Au6AgIn2Sb (space group #8) by hybrid DFT (HSE06) → density of states within about 0.4 eV of the Fermi level 0.247 states/eV per atom
D019 Ti3In (space group #194), Ta-for-In substitution, substituted fraction x = 1/6 by DFT (LDA) → density of states within about 0.4 eV of the Fermi level 1.304 states/eV per atom
TaSi2 (space group #151), Ga-for-Ta substitution, substituted fraction x = 1/9 by r2SCAN+SOC (remark: doubtful: the average over energy may be far from the value at the Fermi level itself, and can even change the other way) → density of states within about 0.4 eV of the Fermi level 0.275 states/eV per atom
PdAu3Al (space group #12), neutral native Au interstitial, 30-atom simulation cell by hybrid DFT (HSE06) → density of states within about 0.4 eV of the Fermi level 0.247 states/eV per atom
Ga4AlBN4Sb2 (space group #8) by DFT-PBEsol → density of states within about 0.4 eV of the Fermi level 0.227 states/eV per atom
YZr3Al8 (space group #156), Ti-for-Zr substitution (next to 12 Al, 3 Y and 1 Zr), 11.1% Ti-doped by TPSS → density of states within about 0.4 eV of the Fermi level 0.437 states/eV per atom
Zr3NiCu2Al3 (space group #157) by HISS → density of states within about 0.4 eV of the Fermi level 0.372 states/eV per atom
TaW3Mo2N6 (space group #8) by DFT (r2SCAN) → density of states within about 0.4 eV of the Fermi level 0.473 states/eV per atom
Ca2MgAl3 (space group #166) by hybrid DFT (HSE06) → density of states within about 0.4 eV of the Fermi level 0.449 states/eV per atom
VMo6 (space group #166), neutral vacant Mo site (next to 5 Mo and 3 V), 28-atom simulation cell by DFT-PBEsol → density of states within about 0.4 eV of the Fermi level 0.686 states/eV per atom
WIr2Pd (space group #187), Au-for-Pd substitution, 11.1% Au doping, +0.75% biaxial strain in the (0001) plane by BLYP → density of states within about 0.4 eV of the Fermi level 0.677 states/eV per atom
La6AuGa (space group #12) by MS1 → density of states within about 0.4 eV of the Fermi level 0.974 states/eV per atom